First-principles data

When tetragonal perovskite O3PbV (FM state) is calculated with optB86b-vdW, the density of states within about 0.4 eV of the Fermi level is 0.365 states/eV per atom, the spin polarisation near the Fermi level is 93.42 % and the largest spin moment on one atom is 0.948 μB.